* Lu2SbS3I3 in P21/m, monoclinic: HSE06 theoretical least direct gap 2.46 eV
* (NS2)(AsF6) in C2/m, monoclinic: HSE06 theoretical least direct gap 2.90 eV
* ZnPtF6 in R-3, rhombohedral: HSE06 theoretical least direct gap 4.37 eV
* La3VO5(OH)3 in P21/m, monoclinic: r2SCAN+U+rVV10 theoretical least direct gap 1.83 eV
* Ca2MgC6 in Cmce, orthorhombic: HSE06 theoretical least direct gap 2.80 eV
* LiPS3 in C2/m, monoclinic: HSE06 theoretical least direct gap 3.24 eV
* Pt2TiO6 in P42/mnm, tetragonal, nonmagnetic calculation: r2SCAN+U theoretical least direct gap 1.01 eV
* Cs2HfO3 in Cmcm: r2SCANh theoretical least direct gap 5.37 eV, theoretical band gap with spin-orbit coupling 5.34 eV, density 6.36 g/cm³, energy above competing phases -73 meV/atom
* SiAsH in R3c, rhombohedral: HSE06 theoretical least direct gap 2.84 eV
* Li2BaSrBi2 in P-3m1, trigonal: HSE06 theoretical least direct gap 1.16 eV
* CsLiPtSe3 in C2/m, monoclinic: vdW-DF-cx theoretical least direct gap 0.75 eV
* CsRbPa2Se6 in Fm-3m, cubic: HSE06 theoretical least direct gap 1.56 eV
* CsCaCl3 in I4/mcm, tetragonal: r2SCAN0 theoretical least direct gap 7.91 eV, density 2.93 g/cm³, energy above competing phases -16 meV/atom [experiment: CsCaCl3 (Pm-3m): density 2.9 g/cm³]
* Si3AsP2 in P-62m, hexagonal: HSE06 theoretical least direct gap 1.88 eV
* NaH in Fm-3m: HSE06 theoretical least direct gap 5.81 eV
* AgAsH4S4 in C2, monoclinic: HSE06 theoretical least direct gap 2.65 eV